{"formula": "CaMg₃Ni₈", "sg": "R3m, No. 160", "xc": "r²SCAN + spin-orbit coupling", "MAE per unit volume [MJ/m³]": 0.079, "magnetocrystalline anisotropy energy [meV per magnetic atom]": 0.0099}
{"formula": "berthierite (FeSb₂S₄)", "xc": "r2SCAN", "Fe a-axis RMS displacement at 298 K [Å]": 0.116, "root mean square displacement (RMSD) of Fe along the crystallographic b axis at 298 K [Å]": 0.115, "u_rms of Fe along c at 298 K [Å]": 0.112, "Sb a-axis RMS displacement at 298 K [Å]": 0.121, "root mean square displacement (RMSD) of Sb along the crystallographic b axis at 298 K [Å]": 0.096, "u_rms of Sb along c at 298 K [Å]": 0.111}